| Formula | System | Theory | Remark | Binding energy of occupied level 9 (counted from the highest, with levels of like energy grouped) [eV] | Binding energy of occupied level 10 (counted from the highest, with levels of like energy grouped) [eV] | Binding energy of occupied level 11 (counted from the highest, with levels of like energy grouped) [eV] | Binding energy of occupied level 12 (counted from the highest, with levels of like energy grouped) [eV] |
|---|---|---|---|---|---|---|---|
| gaseous CO(OH)2 | name: carbonic acid | G0W0@ωB97X-D3(BJ)//ωB97X-D3(BJ) | not checked against measurements | 22.9 | 32.1 | 33.5 | 35.9 |